Computed values

## cubic SiC [F-43m], uniaxial strain ⊥ (100), zero transverse strain
DFT (PBEsol) results
remark: not checked against measurements; in r2SCAN an instability sets in before the peak
ideal strength in uniaxial strain (first peak of the true stress): 88.2 GPa
engineering tensile strain at the peak stress: 36 %

## amorphous gallium-zinc oxide (1:1 Ga:Zn), O atom (bonded to 2 Ga and 1 Zn; 2.45 Å from the defect) at an O vacancy holding two H (charge +2; as one H on metal and a hydroxyl; the missing O was bonded to 2 Ga and 1 Zn; nearest metals Ga at 1.7 Å, Ga at 1.9 Å, Zn at 2.3 Å, Zn at 2.7 Å and Ga at 3.4 Å)
HSE06 on r2SCAN geometries results
remark: such values missed their lab check; a learned potential made the glass
quadrupole coupling C_Q of ¹⁷O: 4.90 MHz

## bare Si(100) p(2×2) surface with tilted dimers, surface Si atom (bonded to 3 Si, and to O of the adsorbate; 0.3 Å below the adsorbate-free surface's top heavy atom; one of 2 alike) beside reacted MoO2Cl2 (split into ClMoO2 (on Si) and Cl (on Si)), adsorption density 0.85 nm⁻²
PBEsol ΔSCF on r2SCAN+rVV10 geometries results
remark: its lab check passed, but had no case like this; other products may be lower
core-level Si 2p3/2 binding energy (from the vacuum level of the adsorbate-free surface, calibrated to one measured line): 105.01 eV
core-level Si 2p3/2 binding-energy shift (relative to the substrate's own line): 0.67 eV

## rhombohedral Pb<sub>2</sub>ZrTiO<sub>6</sub> [R3m], Re<sub>Ti</sub> defect, μ<sub>i</sub> = μ<sub>i</sub>(pure element) for every species
rev-vdW-DF2 with HSE06 band edges results
remark: not checked against measurements
formation energy with Fermi level in mid gap: 5.07 eV
most stable charge with Fermi level in mid gap: 2 e

## reaction MoCp(CO)2(NO)* → Mo(cyclo[CCHCHCHCH])(CO)2(NO)* + H* on Mo(321) precovered with 6.6 CO per nm², cell cross-section 1.67 nm^2
optB88-vdW//rev-vdW-DF2 results
remark: the same calculation in rev-vdW-DF2 missed its lab check on clean surfaces' barriers
activation barrier from the adsorbed reactant: 1.77 eV
energy of the transition state relative to the gas-phase reactant: -2.96 eV
energy of the transition state less that on the clean surface, both relative to the gas: 1.78 eV

## amorphous oxide with a metal composition of In:Ga:Zn = 5:1:3, O atom (bonded to 4 In; 3.85 Å from the defect) at interstitial H (charge +1; as a hydroxyl; nearest metals In at 2.5 Å, In at 2.6 Å, Zn at 2.6 Å, In at 2.7 Å and Zn at 2.7 Å)
r2SCAN meta-GGA results
remark: not checked against measurements; a learned potential made the glass; without the cell's charged background, about 0.2 eV higher per unit of positive charge; with the core hole its sign may differ
initial-state O 1s binding-energy shift (relative to its element's mean in the defect-free film): 0.31 eV
initial-state O 1s binding-energy shift (relative to the same atom without the defect): 0.17 eV

## near-interface V_Si in the HfO<sub>2</sub>/SiO<sub>2</sub>/Si(110) gate stack, 6.5 Å into the Si from interface 4, the lower (110) face of Si against SiO2, at a site bonded to 4 Si, Fermi level at the VBM of Si, against Si
r2SCAN meta-GGA results
remark: one site in one model; a nearby site is lower; a lower state of another sort isn't counted; not checked against measurements
formation energy (charge +2): 4.32 eV
formation energy (charge +1): 4.01 eV
formation energy (charge -1): 4.40 eV
formation energy (charge -2): 5.08 eV

## Hf<sub>0.5</sub>Zr<sub>0.5</sub>O<sub>2</sub> in the tetragonal P42/nmc structure with Y replacing 12.5% of the cations, charge-balanced by vacancies on 3.12% of the O sites, Hf<sub>14</sub>Zr<sub>14</sub>Y<sub>4</sub>O<sub>62</sub> SQS supercell, one configuration, matched to the polar phase's (111) plane at 0% biaxial strain, own lowest-energy orientation
HSE06 on r2SCAN+rVV10 geometries results
remark: not checked against measurements; the tetragonal cell is distorted, and is tetragonal only on average
highest filled level relative to the polar Pca21 film's (aligned at the anions): -0.06 eV
lowest empty level relative to the polar Pca21 film's (aligned at the anions): 0.08 eV

## HfO2 [Pca21], interstitial H next to interstitial H, charge -2, C1 symmetry, atom: the defect's H with the longer distance to its nearest Hf, with 3 Hf, 1 H and 4 O as neighbours
r2SCAN meta-GGA results
on-site force constant (stiffest axis, with all other atoms held): 9.71 eV/Å²
on-site force constant (middle axis, with all other atoms held): 7.04 eV/Å²
on-site force constant (softest axis, with all other atoms held): 3.81 eV/Å²
harmonic zero-point energy with H less that with D: 72 meV

## alpha-Al<sub>2</sub>O<sub>3</sub>, (F<sub>O</sub>–C<sub>O</sub>) defect complex, charge +1, spin 1, about C1 symmetry, nucleus: O with 4 Al at 1.84 to 2.01 Å, 2.73 Å from the atom with the most spin
HSE06 hybrid DFT results
remark: the ground state is unsure
isotropic ¹⁷O hyperfine coupling a: -13.0 MHz
axial ¹⁷O hyperfine coupling b (A∥ = a + 2b): -3.58 MHz
quadrupole coupling eQVzz/h of ¹⁷O: 2.40 MHz
field-gradient asymmetry η: 0.55
net spin on the atom (in its Voronoi cell): 0.044 electrons
net s spin on the atom (in its PAW sphere): 0.003 electrons

## bare AlN(10-10), ordered monolayer of the phosphonic acid C12H11O3P (R-PO(OH)2 → RPO3H* + H*, R = biphenyl-4-yl, H* on a surface anion), 4.32 molecules per nm², 2 per cell
rev-vdW-DF2 results
remark: protons moved, so the layer isn't quite the equation's product; the molecules pull a cation off the surface, and may etch it
mean number of bonds to the surface: 3 per molecule
mean bond length from the molecule's O to the surface's Al: 1.83 Å

## reactant complex (RC) of the protolysis Ta(OH)<sub>2</sub>I<sub>3</sub>(g) + H<sub>2</sub>O(g) → Ta(OH)<sub>3</sub>I<sub>2</sub>(g) + HI(g), multiplicity = 1
r2SCAN-D4//ωB97X-D3(BJ) results
remark: not checked against measurements
enthalpy at 298 K relative to the separated reactants: -56.8 kJ/mol

## amorphous oxide with a metal composition of In:Ga:Zn = 4:1:1, O atom (bonded to 2 In and 1 Ga; 3.35 Å from the defect) at an O vacancy (charge 0; the missing O was bonded to 4 In; nearest metals In at 1.6 Å, In at 1.9 Å, In at 2.0 Å, In at 2.7 Å and In at 3.6 Å)
r2SCAN meta-GGA results
remark: not checked against measurements; a learned potential made the glass; with the core hole its sign may differ
initial-state O 1s binding-energy shift (relative to its element's mean in the defect-free film): 0.16 eV
initial-state O 1s binding-energy shift (relative to the same atom without the defect): -0.05 eV

## cubic TiC [Fm-3m], one S atom captured by the C monovacancy, sulfur absorbed from gaseous S<sub>2</sub> at a site bordered by 6 Ti, counting the cost of creating the vacancy by moving one C to its elemental phase
RPBE on rescaled r2SCAN geometries results
remark: not checked against measurements
solution energy (without zero-point energy): -0.48 eV
solution energy (with zero-point energy from r2SCAN): -0.42 eV

## O vacancy filled by one H in amorphous In-Al-Zn oxide, In:Al:Zn atomic ratio 3:1:2, site mean
HSE06 hybrid DFT results
remark: a learned potential made the glass; not checked against measurements; the RPA puts such levels lower in energy; some of its traps are shallow in r2SCAN, and may ionise in a larger cell; at some sites another trap is over 1 eV lower
transition level below conduction band (+1/-1): -0.62 eV
transition level below conduction band (+1/-1, after any downhill hop at each charge): -0.80 eV

## first transition state for Ge–O bond cleavage in Ge(OGeH<sub>3</sub>)(OH)<sub>2</sub>-OGeH<sub>3</sub> (GeO<sub>2</sub> cluster model) by H<sub>3</sub>PO<sub>4</sub> in water, 3 further explicit waters, etchant at 1 mol/L, associative path; at this point: Ge-O forms and H transfer
ωB97M-V/SMD//B3LYP-D4 results
Ge-O Wiberg bond order (bond to the leaving group): 0.73
intrinsic atomic orbital charge on the central Ge: 1.72 e
intrinsic atomic orbital charge on the leaving O: -0.91 e
Ge-O Wiberg bond order (forming bond): 0.39